ordered GaP0.8Sb0.2 (Imm2), +0.5% biaxial strain in the (100) plane
functional: GLLB-SC
calculated E_gap: 1.10 eV

AlInBP3 (Cm)
functional: PET-MAD-S 1.6 (machine-learned potential)
lowest optical phonon frequency at Γ (imaginary shown as negative): 104.4 1/cm
directionally averaged lattice thermal conductivity κL at 300 K: 26.32 W m-1 K-1
directionally averaged lattice thermal conductivity at 300 K without isotope scattering: 26.48 W m-1 K-1